According to r2SCAN+rVV10, Tl$_{2}$Cs$_{3}$Cl$_{9}$ [R-3c, rhombohedral] has an EFG V$_{zz}$ (Cs) of 1.36 ×10²¹ V/m², an asymmetry parameter of the electric field gradient at Cs of 0.22, a magnitude of the Cs quadrupole coupling constant of 0.113 MHz, a highest-frequency Cs NQR line of 0.024 MHz, an EFG V$_{zz}$ (Tl) of 12.0 ×10²¹ V/m² and an asymmetry parameter of the electric field gradient at Tl of 0.00.
According to DFT-r2SCAN, Rh$_{4}$Sc$_{4}$Y$_{3}$ [Immm, orthorhombic] has an EFG V$_{zz}$ (Sc) of -0.22 ×10²¹ V/m², an asymmetry parameter of the electric field gradient at Sc of 0.10, a magnitude of the Sc quadrupole coupling constant of 1.19 MHz and a highest-frequency Sc NQR line of 0.255 MHz.
At the DFT-r2SCAN level, ordered Ca$_{2}$Mg$_{0.5}$Zn$_{0.5}$Ga [R-3m, rhombohedral] shows an EFG V$_{zz}$ (Mg) of -0.16 ×10²¹ V/m², an asymmetry parameter of the electric field gradient at Mg of 0.00, a magnitude of the Mg quadrupole coupling constant of 0.772 MHz, a highest-frequency Mg NQR line of 0.232 MHz, an EFG V$_{zz}$ (Zn) of 0.89 ×10²¹ V/m² and an asymmetry parameter of the electric field gradient at Zn of 0.00.
At the DFT-r2SCAN level, CuIrMg$_{2}$ [P4/mmm, tetragonal] shows an EFG V$_{zz}$ (Mg) of 1.79 ×10²¹ V/m², an asymmetry parameter of the electric field gradient at Mg of 0.82, a magnitude of the Mg quadrupole coupling constant of 8.61 MHz, a highest-frequency Mg NQR line of 2.34 MHz, an EFG V$_{zz}$ (Cu) of 4.83 ×10²¹ V/m² and an asymmetry parameter of the electric field gradient at Cu of 0.00.